DFT results

Within HSE06, Ba on Hf's site next to F on O's site in monoclinic HfO2 (P21/c) (in its lowest form at each charge) (remark: its two charges lie on unlike sites or axes; a charge isn't stable at this strain; not checked against measurements) is found to have a Fermi level above E_V at which the stable charge state changes between -1 and -3, with +2% biaxial strain in the (001) plane of 5.637 eV.
Within r²SCAN, an O vacancy holding one H (charge 0; as H on metal; the missing O was bonded to 1 In, 1 Ga and 2 Zn; nearest metals Ga at 1.6 Å, In at 2.0 Å, Zn at 2.6 Å, Zn at 2.7 Å and Zn at 2.7 Å) in amorphous indium gallium zinc oxide with an atomic ratio of In:Ga:Zn = 5:1:6 (remark: not checked against measurements; a learned potential made the glass; it may ionize in a larger cell; this form is never the stable one in HSE06) is found to have an rms EPR linewidth ΔB_rms (whole pattern, In, Ga and H hyperfine structure) of 176.8 mT, an rms EPR linewidth ΔB_rms (whole pattern, In, Ga and H hyperfine structure, top-contributing nucleus left out) of 49.7 mT and a spin participation ratio (as a fraction of a cell of about 160 atoms) of 0.068.
An O atom (bonded to 1 Al at 1.71 Å and 2 Zr at 1.99 to 2.74 Å; bonded to the added Al; 2.1 Å into the monoclinic ZrO2(010) from the electrode's outer plane) at Al on Ti's site (1.0 Å outside the electrode's outer plane) in a stack of O-enriched TiN(001)/monoclinic ZrO2(010)/TiN(001) heterostructure (O excess of 5.5 nm⁻²) was studied in r2SCAN ΔSCF (remark: atoms' shifts narrowly missed their lab check; one small model of the interface; atoms move off their sites; the shift's zero is unsure by a few tenths of an eV), where its O 1s binding energy shift referenced to the average in defect-free monoclinic ZrO2(010) at 3–5.5 Å from the metal equals -0.18 eV.
A surface O atom (bonded to 2 Al, and to Si of the adsorbate; 0.3 Å above the adsorbate-free surface's top heavy atom) beside intact adsorbed SiH2(NMe2)2 on clean α-Al2O3(0001) slab (surface concentration Γ = 0.73 nm⁻²) was studied in r2SCAN+rVV10 (remark: partly dissociated, with a bond stretched by over 18%; a bond of the surface opens), where its shortest O–Al bond length equals 1.85 Å, its longest O–Al bond length equals 1.95 Å and its length of the O-Si bond to the adsorbed species equals 1.73 Å.